Simulation summary

crystal & case & functional & remark & segregation energy relative to a substitutional site in bulk Cu (negative = favorable segregation) [eV] \\
\hline
solute W atom at the [1-10] symmetric tilt CSL boundary Σ19(331) in FCC Cu & solute on the Cu site 1.8 Å away from the interface plane, boundary area of 1.11 nm² per solute atom & r²SCAN & this method missed its lab check & 0.02 \\